Calculated properties

ScInN2, (11-20) film, about 8 Å thick ({110} on the underlying cubic axes), with Sb for the outermost N
functional: DFT-PBEsol
mean distance to the closest neighbouring atom: 2.326 Å
vertical distance between the top and bottom atoms: 9.712 Å
nearest-neighbor distance between a substituted site and the rest of the film: 2.766 Å

LaAlGe (space group I41md), (110) surface, 7.7 Å film
functional: DFT-PBE
mean distance to the closest neighbouring atom: 2.716 Å
distance between the top and bottom atomic planes of the slab: 6.110 Å
shortest interatomic distance: 2.483 Å

trigonal Al1 As3 Ga1 In1(11-20) surface (space group #156), thickness t = 8.3 Å
functional: DFT-PBE
mean distance to the closest neighbouring atom: 2.502 Å
distance between the top and bottom atomic planes of the slab: 7.166 Å
shortest interatomic distance: 2.455 Å

rhombohedral C1 Si1(11-20) surface (space group #166), thickness t = 9.3 Å
functional: DFT-PBE
mean distance to the closest neighbouring atom: 1.702 Å
distance between the top and bottom atomic planes of the slab: 7.882 Å
shortest interatomic distance: 1.357 Å

tetragonal Mo1 W2(001) surface (space group #139), thickness t = 14.2 Å
functional: DFT-PBEsol
mean distance to the closest neighbouring atom: 2.673 Å
distance between the top and bottom atomic planes of the slab: 12.24 Å
shortest interatomic distance: 2.614 Å

tetragonal Al4 Co2 Ni1 Pt1(110) surface (space group #123), thickness t = 4.0 Å
functional: DFT-PBEsol
mean distance to the closest neighbouring atom: 2.469 Å
distance between the top and bottom atomic planes of the slab: 2.125 Å
shortest interatomic distance: 2.449 Å

cubic Hf1 O1 S1(001) surface (space group #198), thickness t = 11.3 Å
functional: DFT-PBEsol
mean distance to the closest neighbouring atom: 2.156 Å
distance between the top and bottom atomic planes of the slab: 9.752 Å
shortest interatomic distance: 1.894 Å

rhombohedral ordered Sn0.5Ge0.5Se0.5Te0.5(11-20) surface (space group #160), thickness t = 6.4 Å
functional: DFT-PBE
mean distance to the closest neighbouring atom: 2.665 Å
distance between the top and bottom atomic planes of the slab: 4.262 Å
shortest interatomic distance: 2.565 Å

Heusler LuAu2In(110) surface, thickness t = 7.4 Å
functional: DFT-PBE
mean distance to the closest neighbouring atom: 2.978 Å
distance between the top and bottom atomic planes of the slab: 5.376 Å
shortest interatomic distance: 2.938 Å

trigonal C1 Ge2 Si1(11-20) surface (space group #156), thickness t = 8.8 Å
functional: DFT-PBEsol
mean distance to the closest neighbouring atom: 2.095 Å
distance between the top and bottom atomic planes of the slab: 8.849 Å
shortest interatomic distance: 1.751 Å

fcc Pd(110) surface, thickness t = 21.9 Å
functional: DFT-PBEsol
mean distance to the closest neighbouring atom: 2.712 Å
distance between the top and bottom atomic planes of the slab: 20.39 Å
shortest interatomic distance: 2.666 Å

rhombohedral ordered Li3Sb0.5As0.5(10-10) surface (space group #166), thickness t = 5.2 Å
functional: DFT-PBEsol
mean distance to the closest neighbouring atom: 2.494 Å
distance between the top and bottom atomic planes of the slab: 3.944 Å
shortest interatomic distance: 2.378 Å

tetragonal Ga2 Zr3(100) surface (space group #127), thickness t = 10.9 Å
functional: DFT-PBEsol
mean distance to the closest neighbouring atom: 2.711 Å
distance between the top and bottom atomic planes of the slab: 9.501 Å
shortest interatomic distance: 2.578 Å

tetragonal ordered Hf0.5Zr0.5C(110) surface (space group #123), thickness t = 9.4 Å
functional: DFT-r2SCAN
mean distance to the closest neighbouring atom: 2.281 Å
distance between the top and bottom atomic planes of the slab: 7.008 Å
shortest interatomic distance: 2.215 Å

rhombohedral ordered SrClBr0.5I0.5(11-20) surface (space group #160), thickness t = 7.2 Å
functional: DFT-PBE
mean distance to the closest neighbouring atom: 2.946 Å
distance between the top and bottom atomic planes of the slab: 5.242 Å
shortest interatomic distance: 2.771 Å

monoclinic Al6 As1 P3 Sb2(100) surface (space group #5), thickness t = 12.3 Å
functional: DFT-PBE
mean distance to the closest neighbouring atom: 2.435 Å
distance between the top and bottom atomic planes of the slab: 11.07 Å
shortest interatomic distance: 2.342 Å